First-principles data

amorphous InGaZnO4 generated with a cooling rate of 3 K/ps, O atom (bonded to 2 In, 1 Ga and 1 Zn; 3.87 Å from the defect) at an O vacancy holding one H (charge -1; as H on metal; the missing O was bonded to 1 In, 1 Ga and 2 Zn; nearest metals Zn at 1.6 Å, Zn at 1.9 Å, Ga at 2.2 Å, In at 2.6 Å and Ga at 3.0 Å)
functional: HSE06 on r2SCAN geometries
remark: such values missed their lab check; a learned potential made the glass; metals trap two of the electrons, and in HSE06 such forms are almost never as stable as charge +1
C_Q(¹⁷O): -2.59 MHz